Ti-Ru-Al compound Ti₆RuAl (C2/m, no. 12)
functional: r2SCAN meta-GGA
colour CIELAB (L*): 80
colour CIELAB (a*): 1
colour CIELAB (b*): -1
colour CIELAB (C*): 1

2H-barium nickelate (P6₃/mmc, no. 194)
functional: r²SCAN+U
elastic constant (C11): 172 GPa
elastic constant (C12): 65.7 GPa
elastic constant (C13): 37.0 GPa
elastic constant (C33): 275 GPa
elastic constant (C44): 6.3 GPa

Cs2PaNpSe6 (Fm-3m)
functional: r²SCAN+rVV10
magnetic moment: 0.00 μB per atom

MnGaSi (manganese gallium silicide) (I4/mmm, no. 139)
functional: r2SCAN meta-GGA
magnetic moment: 0.00 μB per atom